Simulation summary

CdMgSeTe in R3m, rhombohedral
functional: r²SCAN+rVV10
1D u_rms(Mg) at 298 K: 0.135 angstrom
1D u_rms(Cd) at 298 K: 0.153 angstrom
1D u_rms(Te) at 298 K: 0.135 angstrom
1D u_rms(Se) at 298 K: 0.125 angstrom

HgMgP4Si2 in I-4, tetragonal, hole carriers
functional: HSE06+SOC
thermopower at 300 K for a doping level of 1e+18 cm⁻³: 621 uV/K
thermopower at 300 K for a doping level of 1e+19 cm⁻³: 428 uV/K
thermopower at 300 K for a doping level of 1e+20 cm⁻³: 257 uV/K
thermopower at 300 K for a doping level of 1e+21 cm⁻³: 117 uV/K

HgMg3Te4 in P-43m, cubic
functional: hybrid DFT (HSE06)
ε_inf: 6.10
index of refraction (n): 2.47
birefringence magnitude: 0.000
below-bandgap Fresnel reflectance: 0.179
electronic polarizability: 40.5 Å³ per formula unit

CaP2Zn2 in P-3m1, trigonal
functional: DFT (r2SCAN)
frequency of the strongest IR mode: 272 cm-1
intensity of the strongest IR band: 1578 km/mol
sum of IR intensities: 2612 km/mol
max. polar LO freq.: 342 cm-1